DFT results

| Formula | Case | Theory | Remark | ⁶⁷Zn NMR quadrupolar coupling parameter C_Q [MHz] | Quadrupolar asymmetry parameter η$_Q$ |
|---|---|---|---|---|---|
| amorphous Ga-Zn-O with Ga:Zn = 1:5 | Zn atom (neighbours O at 1.94, 1.95 and 1.98 Å; H at 1.64 Å; nearest metal Zn at 2.59 Å; 1.64 Å from the defect) at interstitial H (charge -1; as H on metal; nearest metals Zn at 1.6 Å, Zn at 1.7 Å, Zn at 2.4 Å, Zn at 2.4 Å and Zn at 3.0 Å) | LAK on r²SCAN geometries | such values missed their lab check; a learned potential made the glass; usually not the lowest form at this charge | 15.1 | 0.18 |
| amorphous Ga-Zn-O with Ga:Zn = 1:2 | Zn atom (bonded to 4 O at 1.92 to 2.02 Å), defect-free, quenched sample 7 | DFT-r2SCAN | such values missed their lab check; a learned potential made the glass | 22.6 | 0.83 |